{"formula": "LaYMg6", "sg": "P4/mmm", "xc": "DFT-r2SCAN", "density of electronic states g(E) within roughly 0.4 eV on either side of the Fermi level [states/eV per atom]": 0.442, "Hill-averaged shear modulus G_H [GPa]": 28.51, "Young's modulus (Voigt–Reuss–Hill average) [GPa]": 69.07, "stiffness matrix element C11 [GPa]": 88.07, "stiffness matrix element C12 [GPa]": 4.01, "stiffness matrix element C13 [GPa]": 28.60}
{"formula": "triclinic Au7Ag3", "sg": "P-1", "xc": "r2SCAN+D4", "density of electronic states g(E) within roughly 0.4 eV on either side of the Fermi level [states/eV per atom]": 0.247}
{"formula": "YNi3AlB", "sg": "P6/mmm", "case": "neutral C interstitial, 36-atom cell", "xc": "DFT-r2SCAN", "density of electronic states g(E) within roughly 0.4 eV on either side of the Fermi level [states/eV per atom]": 0.524}
{"formula": "FeCo5Al6", "sg": "Cmmm", "case": "neutral Fe-on-Al antisite (next to 6 Co and 2 Fe), 36-atom cell", "xc": "DFT (LDA)", "density of electronic states g(E) within roughly 0.4 eV on either side of the Fermi level [states/eV per atom]": 0.496, "spin polarization around the Fermi energy [%]": 1.19, "total spin magnetic moment of the cell [μB]": 4.197, "largest local spin magnetic moment μ_spin [μB]": 2.523}
{"formula": "orthorhombic Hf2TiVO8", "sg": "Pmmm", "xc": "DFT-PBEsol", "density of electronic states g(E) within roughly 0.4 eV on either side of the Fermi level [states/eV per atom]": 0.233, "spin polarization around the Fermi energy [%]": 96.49, "largest local spin magnetic moment μ_spin [μB]": 0.818}
{"formula": "tetragonal YPt2Zn", "sg": "P4/mmm", "case": "neutral Pt-site vacancy, 32 atoms per supercell", "xc": "r2SCAN+SOC", "density of electronic states g(E) within roughly 0.4 eV on either side of the Fermi level [states/eV per atom]": 0.276}
{"formula": "rhombohedral Ta3V3CrGa", "sg": "R3", "xc": "DFT-PBEsol", "density of electronic states g(E) within roughly 0.4 eV on either side of the Fermi level [states/eV per atom]": 0.998, "Hill-averaged shear modulus G_H [GPa]": 82.84, "Young's modulus (Voigt–Reuss–Hill average) [GPa]": 218.6, "highest phonon frequency at q = 0 for the cell used in the calculation [1/cm]": 326.2, "ΔH_mix relative to V6CrGa (Pm-3) and Ta6CrGa (Pm-3) [meV per atom]": 28.96, "Poisson's ratio from the Hill-averaged bulk and shear moduli": 0.319}
{"formula": "trigonal U2AsN2", "sg": "P-3m1", "case": "Si on the As site, 25% Si doping", "xc": "DFT-PBEsol", "density of electronic states g(E) within roughly 0.4 eV on either side of the Fermi level [states/eV per atom]": 1.670, "spin polarization around the Fermi energy [%]": 51.57, "total spin magnetic moment of the cell [μB]": 9.691, "largest local spin magnetic moment μ_spin [μB]": 1.003}
{"formula": "rhombohedral SrNbO3", "sg": "R-3c", "case": "neutral O-site vacancy, 40 atoms per supercell", "xc": "optB88-vdW", "density of electronic states g(E) within roughly 0.4 eV on either side of the Fermi level [states/eV per atom]": 0.319}
{"formula": "cubic Ti6Pt7Al16", "sg": "Fm-3m", "case": "Pd on the Pt site (site 1 of 2), substitution level 1/7", "xc": "rev-vdW-DF2", "density of electronic states g(E) within roughly 0.4 eV on either side of the Fermi level [states/eV per atom]": 0.358}
{"formula": "monoclinic HfTaNbWSi2", "sg": "Cm", "xc": "r2SCAN+D3(BJ)-ATM", "density of electronic states g(E) within roughly 0.4 eV on either side of the Fermi level [states/eV per atom]": 0.584, "ΔH_mix relative to HfTa2WSi2 (Fmm2) and HfNb2WSi2 (Fmm2) [meV per atom]": -0.437}
{"formula": "triclinic K3Pb2Cl8", "sg": "P-1", "xc": "PBEsol+D3", "density of electronic states g(E) within roughly 0.4 eV on either side of the Fermi level [states/eV per atom]": 0.324}
{"formula": "cubic InCr4CoSe8", "sg": "F-43m", "case": "neutral Co antisite on the Cr site, 28 atoms per supercell", "xc": "DFT-r2SCAN", "density of electronic states g(E) within roughly 0.4 eV on either side of the Fermi level [states/eV per atom]": 0.223, "spin polarization around the Fermi energy [%]": 89.36, "total spin magnetic moment of the cell [μB]": 16.97, "largest local spin magnetic moment μ_spin [μB]": 3.168}
{"formula": "tetragonal Ca2Ru4B2Sn3Si", "sg": "I4mm", "xc": "BEEF-vdW", "density of electronic states g(E) within roughly 0.4 eV on either side of the Fermi level [states/eV per atom]": 0.354}
{"formula": "Nb2MoRu9", "sg": "P4/mmm", "case": "neutral Ru-on-Nb antisite, 48-atom cell", "xc": "BEEF-vdW", "density of electronic states g(E) within roughly 0.4 eV on either side of the Fermi level [states/eV per atom]": 1.063}
{"formula": "cubic ZrPdNiSn", "sg": "F-43m", "case": "neutral Zr-site vacancy, 32 atoms per supercell", "xc": "DFT-PBEsol", "density of electronic states g(E) within roughly 0.4 eV on either side of the Fermi level [states/eV per atom]": 0.550}